First-principles data

At the r2SCAN level, a neutral Nb-site vacancy in NbNi4Rh in F-43m (24-atom cell, chemical potentials of the pure elements) shows a defect formation energy of 4.80 eV.

At the PET-MAD-S 1.6 (machine-learned potential) level, a (010)-oriented BeHg4Te5 surface in Cm (film thickness 4.5 Å) shows a surface energy γ of 0.16 J/m².

At the r2SCAN+SOC level, a (110)-oriented BiHfZr surface in I4mm (film thickness 13.2 Å) (remark: doubtful: it includes the strain energy of another functional's geometry) shows a surface energy γ of 1.25 J/m².

According to PBEsol, a substitutional Au impurity at the Pt site (site 1 of 4) in NiPt9Sc2 in P4/mmm (1/18 substitution) has a lattice parameter along the a axis of 3.922 Å, a length of lattice vector c of 11.74 Å, a mean dopant–neighbour distance over the 12 closest atoms of 2.753 Å and a per-atom volume change ΔV/V_0 of 0.592 %.

According to HSE06, a (10-10) thin film of As2Li3Y (ca. 11 Å thick, in the ordered crystal's own setting, outermost Li sites occupied by In) (remark: doubtful: this k-mesh is coarse for a metal) has a vacuum work function of 4.92 eV.

According to LDA, GaIn2P2Sb in Imm2 has a calculated highest occupied to lowest unoccupied eigenvalue gap of 0.074 eV.

According to r2SCAN+rVV10, kyanite (Al2O5Si) has an E_form of -3.27 eV per atom. In the lab, it shows a formation enthalpy of -2594.3 kJ/mol (kyanite, 298 K).

According to MACE-MPA-0 (machine-learned potential), MnFe5Pt2Ni8 in P1 has a G_H of 85.31 GPa, an aggregate Young's modulus Y (VRH) of 221.8 GPa, a maximum zone-centre phonon frequency ω_max of the modelled cell of 252.2 cm-1, an energy relative to the composition-weighted average of Fe3PtNi4 and Mn3PtNi4 in their C2/m forms of -1.951 meV/atom, a Poisson's ratio from the Hill-averaged bulk and shear moduli of 0.300 and a v_L (polycrystal) of 5.392 km s⁻¹.